Simulation summary

## HgCuAgGeS4 in No. 82
hybrid DFT (HSE06) results
cell volume per atom: 22 Å^3/atom

## Al3PtRhRu in No. 38, (001) biaxial strain, ε = -1.5%
PET-OMAD-S (machine-learned potential) results
cell volume per atom: 13 Å^3/atom

## HfNbMo in Imma
DFT (PBEsol) results
cell volume per atom: 18 Å^3/atom

## Bi3Cd4Cs in No. 123
hybrid DFT (HSE06) results
cell volume per atom: 35 Å^3/atom